Task: estimate the LDA result for Hf4NbMo (Cmmm) (remark: doubtful: it includes the strain energy of another functional's geometry).
Answer: alloy formation enthalpy from the Cmmm parent compounds Hf5Mo and Nb5Mo 69.47 meV per atom